Computed values

tetragonal Sr₂ScPaO₆ (space group I4/m) by GGA-PBE => magnetic moment 0.00 μB per atom
ZnNi2Co2O5 (space group Immm) by r2SCAN+U => magnetic moment 0.00 μB per atom
triclinic RbCuFeF₆ (space group P1) by r2SCAN+rVV10 => magnetic moment 0.00 μB per atom
rhombohedral CrMoO₃ (space group R3̄) by r2SCANh => magnetic moment 0.00 μB per atom
cubic HfOsIrSn (space group F4̄3m) by GGA-PBE => magnetic moment 0.19 μB per atom
monoclinic FeTaO₄ (space group P2/c) by r2SCAN+rVV10 => magnetic moment 0.00 μB per atom
trigonal HfS₂ (space group P3̄m1) by r²SCAN => magnetic moment 0.00 μB per atom
tetragonal Na₂ZnCl₄ (space group I4̄) by r2SCANh => magnetic moment 0.00 μB per atom
Gd2Pd2O5 (space group P42/m) by r²SCAN => magnetic moment 0.00 μB per atom
Cs2RbLuF6 (space group R-3) by HSE => magnetic moment 0.00 μB per atom
rhombohedral Pb₂Mg₅Se₇ (space group R3̄m) by r²SCAN => magnetic moment 0.00 μB per atom
PbZn3Ga2O8 (space group C2/m) by r²SCAN => magnetic moment 0.00 μB per atom
trigonal CdSb₄Te₇ (space group P3̄m1) by optB86b-vdW => magnetic moment 0.00 μB per atom
triclinic Na₂CuNiO₄ (space group P1̄) by r2SCAN+U => magnetic moment 0.00 μB per atom
tetragonal RbKPd₂F₆ (space group P4/mmm) by r²SCAN => magnetic moment 0.00 μB per atom
gamma-MoTe₂ by r2SCAN+D4 => magnetic moment 0.00 μB per atom
double perovskite La₂FeCrO₆ (space group P2₁/c) by r2SCAN+rVV10 => magnetic moment 0.20 μB per atom
orthorhombic La₂LuFeO₆ (space group Cmc2₁) by r²SCAN (remark: the magnetic order is undecided) => magnetic moment 0.50 μB per atom
SbNH3Cl7 (space group R3) by r2SCAN+D4 => magnetic moment 0.00 μB per atom
RbMg(CO3)F (space group P-6c2) by HSE => magnetic moment 0.00 μB per atom
tetragonal Cu₄NiTiSe₄ (space group I4̄) by r2SCAN+rVV10 => magnetic moment 0.00 μB per atom
monoclinic S₈O (space group P2₁) by r2SCAN+D4 => magnetic moment 0.00 μB per atom
triclinic Na₃BiCo₂W₂O₁₂ (space group P1) by r2SCAN+U => magnetic moment 0.00 μB per atom
triclinic Mn₂TiVO₆ (space group P1) by r2SCAN+U => magnetic moment 0.10 μB per atom